DFT results

* Sn₃Cd₂S₃Se₂ in R3̄m, no. 166: r2SCAN E_form -0.50 eV atom⁻¹
* Zn₄Ir₄MgLi₃ in Cm, no. 8: r²SCAN+D3(BJ)-ATM+SOC E_form -0.24 eV atom⁻¹
* VNaCs₂ClF₅ in I4mm, no. 107: PBEsol E_form -2.65 eV atom⁻¹
* ZrCaN₂O₈ in P3̄, no. 147: r2SCAN E_form -1.38 eV atom⁻¹
* Rh₆Hf₇ in R3̄m, no. 166: r2SCAN E_form -0.75 eV atom⁻¹
* MnCuSrGe₂ in F222, no. 22, F222 ordering: HSE06 (remark: not the ground state; doubtful: it includes the strain energy of another functional's geometry) E_form -0.32 eV atom⁻¹
* Ti4CN3 in Cmmm: RPA@r²SCAN E_form -1.58 eV atom⁻¹
* Sn₂NiPd₄Au in Amm2, no. 38: MACE-MPA-0 (machine-learned potential) E_form -0.34 eV atom⁻¹